First-principles data

1. SiO$_{2}$ (I4$_{1}$/amd, No. 141): AM05 relative total energy (P1 phase taken as zero) 37.52 meV/atom